## Mo1 Si6 W2 in C222, orthorhombic, (001)-plane biaxial strain: +1.5%, cell clamped out of plane
PBEsol results
mean distance to the nearest neighbour: 2.566 Å
shortest distance from Si to its first shell of neighbours: 2.560 Å
longest distance from Si to its first shell of neighbours: 2.712 Å

## Hf1 Se3 Te1 Zr1 in P3m1, trigonal, (0001)-plane biaxial strain: -1.5%, cell clamped out of plane
r²SCAN+D3(BJ) results
calculated band gap: 0.0 eV